First-principles data

bare amorphous Al2O3 surface, reaction AlCl3(PMe3)* + PMe3(g) → AlCl3(PMe3)2* at a top Al atom (originally bonded to 3 O), 1.11 nm² cell / ωB97M-V//r2SCAN+rVV10 (remark: not checked against measurements; a state may be metastable; crowded by its periodic images; one patch of a glass that a learned potential made) / reaction energy of the ligand's uptake -0.30 eV